Calculated properties

With r²SCAN+rVV10 shifted to the HSE06 gap, we obtain for C15H8BrCl2FO [Pc, No. 7] an onset of direct absorption at 1 per μm of 3.33 eV, a theoretical onset above band gap of 0.03 eV, an onset of direct absorption at 10 per μm of 3.36 eV, a direct absorption at 589 nm of 0.00 per μm and an efficiency of an ideal solar cell 0.5 μm thick by direct absorption of 2.1 %. Calculations on K2NiCl2F2 [C2/m, No. 12] with r²SCAN+U yield an electron density of states mass of 8.6 m_e, an effective density of conduction states at 300 K of 6.3e+20 per cm³, a distance to the next conduction band of its spin of 0.61 eV, a distance to the conduction bottom of the other spin of 1.85 eV, a hole mass of 5.4 m_e and a hole density of states mass of 5.2 m_e. With r2SCAN meta-GGA, we obtain for Sc4Co2PtZn [R-3m, No. 166] a mean Bader basin volume (Sc) of 10.9 Å³, a mean Bader basin volume (Co) of 20.8 Å³, a mean Bader basin volume (Pt) of 28.1 Å³ and a mean Bader basin volume (Zn) of 21.9 Å³. With r²SCAN shifted to the HSE06 gap, we obtain for Li4CeSm3S8 [R-3m] a refractive index at long wavelengths of 2.17, an electronic permittivity of 4.71, a refractive index at 589 nm of 2.24, a birefringence at long wavelengths of 0.087, a birefringence at 589 nm of 0.101 and an onset of direct absorption at 1 per μm of 2.96 eV. Calculations on TaW2Mo [Imm2, No. 44] with r2SCAN meta-GGA yield a colour CIELAB (L*) of 79, a colour CIELAB (a*) of 2, a colour CIELAB (b*) of 2 and a colour CIELAB (C*) of 2. With r2SCAN meta-GGA, we obtain for Ca2TiNi3As4 [P-4m2, No. 115] a states at the Fermi level of 0.39 per eV per atom. With r²SCAN+rVV10 shifted to the HSE06 gap, we obtain for C10H22Cl4Cu2N2 [P21/c, No. 14] a refractive index at 589 nm (at 20° from a) of 1.69, a refractive index at 589 nm (along b) of 1.69 and a refractive index at 589 nm (at 11° from c) of 1.73. With r2SCAN meta-GGA, we obtain for IrZn [P-6m2, No. 187] a volume of 14 Å³ per atom.